Calculated properties

cassiterite (tin dioxide), (V_{O} + Zn_{Sn}) complex, charge +1, spin 1/2, about Cs symmetry, nucleus: Sn with 6 O at 2.04 to 2.08 Å, 4.77 Å from the atom with the most spin, mean of 2 alike
functional: PBEsol on HSE06 geometries
remark: the isotropic part lacks core polarization
a_iso(¹¹⁹Sn): 27.5 MHz
axial component b of the tin-119 hyperfine tensor (A∥ = A_iso + 2b): -0.77 MHz

SnF3-OSi(OH)3 in an aqueous medium, before any attack on the bond shown by the dash
functional: ωB97M-V/SMD//B3LYP-D4
WBI of the Sn–O bond to the leaving group: 0.73
IAO atomic charge at the Sn centre: 2.27 e
net atomic charge of the leaving O from IAO population analysis: -1.01 e
HOMO eigenvalue: -11.766 eV
LUMO energy level (E_LUMO, potentially a diffuse state): -1.070 eV

SiH(CH3)2-OSiH3 in an aqueous medium, before any attack on the bond shown by the dash
functional: B3LYP-D4/C-PCM
Si–O(leaving group) distance: 1.663 Å

bare GaAs(110), reaction H2S → SH* + H* (dissociative adsorption), 1.35 nm² cell
functional: transition-state theory on RPBE//r2SCAN+rVV10
remark: r2SCAN+rVV10 missed its lab check on barriers
log10(rate/s⁻¹) per free site from the gas at 1 Torr, 100 °C: -7.3
log10(rate/s⁻¹) per free site from the gas at 1 Torr, 200 °C: -5.3
log10(rate/s⁻¹) per free site from the gas at 1 Torr, 300 °C: -4.0
log10(rate/s⁻¹) per free site from the gas at 1 Torr, 400 °C: -3.1
log k (base 10, s⁻¹) referenced to the adsorbed state, T = 100 °C: 1.0
log k (base 10, s⁻¹) referenced to the adsorbed state, T = 200 °C: 3.5

manganese-containing [1-10] symmetric tilt boundary Σ11(332) in bcc molybdenum, substituting for Mo, 4.3 solute atoms per nm²
functional: r2SCAN
d_min(Mn-Mo): 2.46 Å
QTAIM (Bader) atomic charge of the Mn solute: -0.03 e
additional expansion perpendicular to the boundary plane vs. the clean boundary: -0.16 Å

MgO (magnesium oxide), Ni_{Mg} defect, charge -1, spin 1/2, about D2h symmetry, nucleus: O with 5 Mg at 2.05 to 2.09 Å and 1 Ni at 2.15 Å, 2.15 Å from the atom with the most spin, mean of 2 alike
functional: r2SCAN on HSE06 geometries
quadrupolar coupling constant χ of oxygen-17: -1.05 MHz
N↑ − N↓ in the atom's Voronoi cell: 0.024 electrons

a-In-Ga-O (cation ratio In:Ga = 2:1), O atom (bonded to 3 In at 2.05 to 2.15 Å), defect-free, quenched sample 7
functional: r2SCAN
remark: such values missed their lab check; a learned potential made the glass
¹⁷O quadrupolar coupling constant C_Q: 3.66 MHz
EFG asymmetry parameter η: 0.66

gaseous Rh(chd), name: (1,3-cyclohexadiene)rhodium
functional: binary-encounter-Bethe (BEB) theory on G0W0 levels//ωB97X-D3(BJ)
remark: not checked against measurements
total electron ionization (EI) cross-section maximum: 25.4 Å²
E(σ_max) for electron-impact ionization: 69 eV

gaseous GeH3(NHMe), name: (methylamino)germane
functional: binary-encounter-Bethe (BEB) theory on G0W0 levels//ωB97X-D3(BJ)
remark: not checked against measurements
electron-impact TICS at 10 eV: 0.110 Å²
electron-impact TICS at 12 eV: 0.396 Å²
electron-impact TICS at 15 eV: 1.59 Å²
electron-impact TICS at 20 eV: 4.05 Å²
electron-impact TICS at 30 eV: 7.49 Å²
electron-impact TICS at 50 eV: 10.0 Å²

cubic diamond (carbon), Cu_{i} defect, neutral, 1 unpaired electron
functional: r2SCAN + T-matrix
remark: not checked against measurements; leaves out scattering by the defect's spin or reorientation; rough, as its electronic state depends on the k-points; rough, as an atom is too loosely held to be harmonic; the force constants are rough
lowest resonant phonon-scattering frequency, sharp or broad, from the scattering phase shifts: 0.79 THz

the reaction SiH3SiH2* → SiH3* + SiH2* on Ru/Si-terminated CsCl-type RuSi(110) precovered with 8.2 Si per nm², 0.97 nm² cell
functional: r2SCAN+rVV10//rev-vdW-DF2
remark: not checked against measurements; the surface itself rearranges; an adsorbed state may be short-lived; a pose with a barely broken bond is lower
ΔE of reaction with adsorbates at infinite separation: -1.00 eV

a-Ga-Zn-O (cation ratio Ga:Zn = 1:5), O atom (bonded to 4 Zn; 3.16 Å from the defect) at an O vacancy holding one H (charge +1; as H on metal; the missing O was bonded to 5 Zn; nearest metals Zn at 2.1 Å, Zn at 2.1 Å, Zn at 2.4 Å, Zn at 2.4 Å and Zn at 2.8 Å)
functional: r2SCAN
remark: not checked against measurements; a learned potential made the glass; without the cell's charged background, about 0.2 eV higher per unit of positive charge; with the core hole its sign may differ
O 1s binding energy shift in the initial-state approximation, relative to the O mean in the pristine film: 0.38 eV
initial-state O 1s core-level binding energy shift relative to the same atom in the defect-free structure: 0.21 eV